Simulation summary

Within rev-vdW-DF2, InGaTeS (space group Cm) (Cm order with 50% unlike pairs) is found to have a configurational energy relative to the ordered Pm structure containing 100% unlike pairs of 27.42 meV atom⁻¹.